{"formula": "Al at the coincidence interface of Ir(111) with TiN(001)", "case": "substituting on the most open Ir site, one solute atom per 1.02 nm², matched at 16:11 surface cells, rotated by 4.3°, TiN strained by 3.6% and 0.3%", "xc": "DFT (r2SCAN)", "remark": "not checked against measurements; an idealized interface, with no sites tried inside the TiN", "energy of the segregated solute minus that of the solute on a substitutional site in bulk Ir [eV]": -0.11}
{"formula": "AuAl₂", "sg": "Fm3̄m", "case": "chromium diffusing by the vacancy mechanism, on Al's site, paired with a vacancy of Al", "xc": "PBEsol on r²SCAN geometries", "remark": "the same calculation in r2SCAN missed its lab check", "activation energy for diffusion with a frozen-in vacancy concentration [eV]": 0.95}
{"formula": "surface-fluorinated monoclinic ZrO₂(1̄11) (F coverage: 18.0 atoms/nm²)", "case": "ligand transfer F* + TiCl4 → Cl* + TiFCl3, which hands Cl to a top Zr atom (originally bonded to 5 F and 3 O; already with 2 Cl in place of as many F), 1.33 nm² cell", "xc": "rev-vdW-DF2//r²SCAN+rVV10", "remark": "r2SCAN+rVV10 missed its lab check on barriers; a lower path may exist; other bonds change too; the products lie above the transition state; the saddle covers only part of the step; the starting surface has a lower form; the surface is metastable, as it has a lower form", "apparent activation barrier relative to the separated reactants [eV]": -0.07}
{"formula": "amorphous Si₃N₄ functionalized with NH₂ (4.3/nm²) and NH (4.3/nm²)", "case": "etch step (*N)2(*NH)SiF + HF(g) → (*N)(*NH)SiF2 + *NH (HF breaking the Si-N back bond (to *N), with a neighbouring group of the surface as the proton's relay), at the Si that starts bonded to F at 1.61, N at 1.70, N at 1.78 and N at 1.82 Å, whose 1.82 Å bond breaks, 1.16 nm² cell", "xc": "HSE06-D3(BJ)//r²SCAN+rVV10", "remark": "r2SCAN+rVV10 missed its lab check on barriers; its edge-sharing tetrahedra may be unusually reactive; one patch of a glass that a learned potential made; one site of one small amorphous model; the surface is metastable, as it has a lower form", "barrier from an intermediate, ΔE_a [eV]": 1.07, "transition state energy E_TS referenced to the free reactants [eV]": 0.38, "reverse activation barrier [eV]": 2.45}
{"formula": "the aqueous oxidation of the Si-Si bond of Si(BH3⁻)(SiH3)(OH)-SiH3 (a cluster model of silicon with boron) by H2O2", "case": "3 further explicit waters, etchant at 1 mol/L, an alternative to the lowest path found, multistep oxidation", "xc": "PBE0-D3(BJ)/SMD//B3LYP-D4", "remark": "this method missed its lab check", "activation free energy at 25 °C (largest rise from the reactants or any earlier minimum) [kJ mol⁻¹]": 130.5}
{"formula": "elementary step SiH₂Cl₂* → SiH₂Cl* + Cl* on the Si termination of Mo₃Si(110) at 17.7 nm⁻² Mo precoverage", "case": "1.35 nm² cell", "xc": "rev-vdW-DF2", "remark": "this method missed its lab check on clean surfaces' barriers; an adsorbed state may be short-lived; it may split as it lands; a reactant or product has no intact minimum; further bonds break past the saddle", "E_TS − E_IS, with the adsorbed reactant as initial state [eV]": 0.03}
{"formula": "AlCl₃ on RuAl(100) with Al termination and an O precoverage of 16.7 per nm²", "case": "1.07 nm² cell", "xc": "optB88-vdW//rev-vdW-DF2", "remark": "the same calculation in rev-vdW-DF2 missed its lab check on clean surfaces; the surface itself rearranges; the layer rearranges into a lower form than its reference; it may split as it lands; the layer has a lower arrangement that the search missed", "adsorption energy, with more negative values meaning stronger binding [eV]": -3.21}
{"formula": "step cyclo[C(CH₃)(SiH₃)CHCHCHCH]* → (C5H4CH3)* + SiH₃* on Si-terminated ZrSi₂(021) (axes c < a < b)", "xc": "harmonic transition-state theory on RPBE//rev-vdW-DF2", "common logarithm of the rate constant of the back reaction in s⁻¹ per site, at 300 °C and unit coverages": -4.6, "log₁₀ of the surface reaction probability per collision from the gas phase at 300 °C": -14.2}
{"formula": "α-quartz SiO2", "sg": "P3221", "case": "As on Si's site next to S on O's site, charge 0, spin 1/2, about C1 symmetry, nucleus: As with 3 O at 1.75 to 1.79 Å and 1 S at 2.34 Å, part of the defect, 2.34 Å from the atom with the most spin", "xc": "DD-PBE0 on HSE06 geometries", "remark": "the isotropic part lacks core polarization", "⁷⁵As isotropic hyperfine coupling constant a_iso [MHz]": 3392, "axial hyperfine interaction parameter b for ⁷⁵As (where A∥ = a + 2b) [MHz]": 75.1}
{"formula": "ZnF₂(101) slab", "case": "reaction Zn* + 2 F* → Zn vacancy + ZnF2(g) at a top Zn atom (originally bonded to 5 F), 1.32 nm² cell", "xc": "r²SCAN+rVV10", "remark": "not checked against measurements", "etch product desorption energy [eV]": 3.72}
{"formula": "F diffusion along the coherent interface of Ir(111) with Ru(0001)", "case": "matched at 1:1 surface cells, rotated by 0°, Ru strained by 0.5% and 0.5%", "xc": "RPBE", "remark": "the same calculation in r2SCAN missed its lab check; an idealized interface", "Q along [1̄01] (formation + migration) [eV]": 2.85, "Q along [12̄1] (formation + migration) [eV]": 2.85, "minimum activation energy over directions, referenced to bulk diffusion [eV]": 0.05, "difference between grain-boundary and bulk activation energies plus segregation energy (lowest-barrier direction) [eV]": -0.26}
{"formula": "zinc-blende BP", "sg": "F4̄3m", "case": "Mo_B defect, neutral, 1 unpaired electron", "xc": "hybrid DFT (HSE06)", "remark": "rough, as its electronic state depends on the k-points", "molybdenum–phosphorus distance for the 4 closest phosphorus neighbors [Å]": 2.23}
{"formula": "reaction of HF(aq) with the low-k SiOCH model cluster Si(OH)₃-CH₃ that cleaves the Si–C bond", "case": "4 further explicit waters, etchant at 1 mol/L, a second alternative to the lowest path found, dissociative path", "xc": "PBE0-D3(BJ)/SMD//B3LYP-D4", "remark": "this method missed its lab check; rough, as a constrained structure stands in for a saddle", "activation free energy at 25 °C (largest rise from the reactants or any earlier minimum) [kJ mol⁻¹]": 173.7}
{"formula": "reaction of [MoO₃(C₃H₂O₄)(H₂O)]²⁻ with C₃H₄O₄ in water to give [MoO₂(C₃H₂O₄)(C₃H₃O₄)(OH)]²⁻ and H₂O", "case": "ligand, in any protonation state: malonate", "xc": "r²SCAN-D4/SMD//B3LYP-D4 with 12 explicit outer waters", "remark": "not checked against measurements, and ωB97M-V/SMD's mean absolute error on binding constants is 2.5 log units", "logarithm of the equilibrium constant (log_10 K) at 25 °C": -3.6}
{"formula": "H_i in a-In-Sc-O (In:Sc = 5:1)", "xc": "HSE06 (relaxed in HSE06)", "remark": "a learned potential made the glass; not checked against measurements; only 4 of 12 sites gave a value; in r2SCAN it would probably ionise first at most sites", "SD over sites of the lowest one-hop barrier from H on a metal to a hydroxyl, charge state -1 [eV]": 0.28}
{"formula": "reaction AlH2(acac)* → AlH(acac)* + H* on Al-terminated NiAl(100)", "case": "acac: acetylacetonate", "xc": "harmonic transition-state theory on RPBE//rev-vdW-DF2", "remark": "a bond is so stretched that an adsorbate may be little more than its pieces", "log10(k_f/s⁻¹) at 200 °C": 10.0, "log10(k_f/s⁻¹) at 300 °C": 10.6, "log10(k_f/s⁻¹) at 400 °C": 11.0}